Computed values

Sr2MgCdAs2Se [R3m, no. 160], start: r²SCAN by GW (G₀W₀@r2SCAN) -> calculated band gap 1.92 eV
sodium silver oxide (Na3AgO) [Pm-3m, no. 221] by HSE06 hybrid DFT -> calculated band gap 0.49 eV
B2AsPS6 [R3] by HSE06 hybrid DFT -> calculated band gap 3.20 eV
lithium iridium oxide (LiIrO2) [R-3m, no. 166] by HSE06 hybrid DFT -> calculated band gap 3.29 eV